{"compound": "AuCu2Sn", "space_group": "#38", "system": "-0.5% biaxial strain in the (001) plane", "method": "DFT-PBE", "d_max from Sn to its first coordination shell [angstrom]": 3.175, "perpendicular strain ε_⊥ along the (001) normal [%]": 0.931}